crystal, space group, system, theory, remark, isotropic hyperfine interaction parameter for tantalum-181 [MHz]
ferroelectric orthorhombic hafnium(IV) oxide, -, "hafnium-site tantalum, charge 0, spin 1/2, about C1 symmetry, nucleus: Ta with 7 O at 2.02 to 2.25 Å, part of the defect and with the most spin", DD-PBE0 on HSE06 geometries, "transition-metal guests' couplings missed their lab check; much of the isotropic part may be the PAW potential's error; the PAW potential made test molecules' isotropic parts too large; the electron may be partly the host's own; the orbital term is left out, and may be large; the isotropic part lacks core polarization", -549
HfZrO4 (hafnium zirconate), Pc, "hafnium-site scandium adjacent to hafnium-site tantalum, polar orthorhombic phase, Hf and Zr in alternate (001) planes, charge -1, spin 1/2, about C1 symmetry, nucleus: Ta with 7 O at 2.04 to 2.28 Å, part of the defect and with the most spin", DD-PBE0 on HSE06 geometries, "transition-metal guests' couplings missed their lab check; much of the isotropic part may be the PAW potential's error; the PAW potential made test molecules' isotropic parts too large; the orbital term is left out, and may be large; the isotropic part lacks core polarization", -529
wurtzite GaN, P63mc, "Ta on Ga's site, charge +1, spin 1/2, about Cs symmetry, nucleus: Ta with 4 N at 1.98 to 2.05 Å, part of the defect and with the most spin", DD-PBE0 on HSE06 geometries, "transition-metal guests' couplings missed their lab check; much of the isotropic part may be the PAW potential's error; the PAW potential made test molecules' isotropic parts too large; the orbital term is left out, and may be large; the isotropic part lacks core polarization", -371